According to r2SCAN on HSE06 geometries, Cd on a lattice site (Cd$_{\mathrm{Ge}}$) in diamond-cubic Ge (space group Fd-3m, no. 227) (at the measured lattice, charge 0, spin 1, about C3v symmetry, nucleus: Ge with 3 Ge at 2.41 to 2.44 Å and 1 Cd at 2.57 Å, with the most spin, mean of 3 alike) (remark: probably depends on the cell's size; sensitive to the k-mesh) has a Voronoi spin population of the atom of 0.156 electrons.
According to DFT-HSE06, the Ti–Y complex (Ti$_{\mathrm{Hf}}$–Y$_{\mathrm{Hf}}$) in hafnon (HfSiO$_4$) (charge 0, spin 1/2, about C1 symmetry, nucleus: Si with 4 O at 1.61 to 1.67 Å, 3.22 Å from the atom with the most spin) has a Voronoi spin population of the atom of -0.003 electrons, a s-orbital spin population in the atom's PAW sphere of -0.002 electrons, a p-orbital spin population in the atom's PAW sphere of -0.004 electrons and a d-orbital spin population in the atom's PAW sphere of 0.002 electrons.
At the DFT-HSE06 level, the C–Sc complex (C$_{\mathrm{Si}}$–Sc$_{\mathrm{Si}}$) in 4H-SiC (space group P6$_3$mc, no. 186) (4H polytype, charge 0, spin 1/2, on the hexagonal site of Si and the quasi-cubic site of Si, about Cs symmetry, nucleus: Si with 4 C at 1.84 to 1.88 Å, 1.86 Å from the atom with the most spin, mean of 2 alike) shows a Voronoi spin population of the atom of 0.010 electrons, a s-orbital spin population in the atom's PAW sphere of -0.003 electrons, a p-orbital spin population in the atom's PAW sphere of -0.007 electrons and a d-orbital spin population in the atom's PAW sphere of 0.012 electrons.
According to r2SCAN on HSE06 geometries, Au on Si's site next to Se on Si's site in diamond cubic Si (space group Fd-3m) (charge +2, spin 1/2, about Cs symmetry, nucleus: Au with 3 Si at 2.41 to 2.43 Å and 1 Se at 2.71 Å, part of the defect, 2.41 Å from the atom with the most spin) has a Voronoi spin population of the atom of 0.166 electrons.
At the DD-PBE0 on HSE06 geometries level, the La–Sc complex (La$_{\mathrm{Hf}}$–Sc$_{\mathrm{Hf}}$) in baddeleyite-type HfO$_2$ (charge -1, spin 1/2, about C1 symmetry, nucleus: Hf with 7 O at 2.05 to 2.22 Å, 3.05 Å from the atom with the most spin) (remark: this charge is never the stable one) shows a Voronoi spin population of the atom of -0.005 electrons.
According to r2SCAN on HSE06 geometries, Ga on Sn's site next to a vacancy of O in rutile SnO2 (space group P42/mnm) (charge +2, spin 1/2, about Cs symmetry, nucleus: Sn with 6 O at 2.05 to 2.11 Å, 4.7 Å from the atom with the most spin, mean of 2 alike) has a Voronoi spin population of the atom of 0.000 electrons.
According to DFT-HSE06, a substitutional Sr impurity at the Ga site (Sr$_{\mathrm{Ga}}$) in β-Ga$_2$O$_3$ (charge 0, spin 1/2, on the Ga site with 6 O at a mean 2.00 Å, about C1 symmetry, nucleus: Ga with 6 O at 1.93 to 2.09 Å, 2.09 Å from the atom with the most spin) (remark: a lower, rearranged state exists) has a Voronoi spin population of the atom of -0.003 electrons, a s-orbital spin population in the atom's PAW sphere of -0.002 electrons, a p-orbital spin population in the atom's PAW sphere of -0.003 electrons and a d-orbital spin population in the atom's PAW sphere of 0.001 electrons.
According to r2SCAN on HSE06 geometries, the Ca–Zr complex (Ca$_{\mathrm{Y}}$–Zr$_{\mathrm{Y}}$) in cubic Y$_2$O$_3$ (space group Ia-3, no. 206) (charge -1, spin 1/2, on the Y site with 6 O at a mean 2.28 Å and the Y site with 6 O at a mean 2.28 Å, about C1 symmetry, nucleus: Zr with 6 O at 2.14 to 2.29 Å, part of the defect and with the most spin) has a Voronoi spin population of the atom of 0.228 electrons.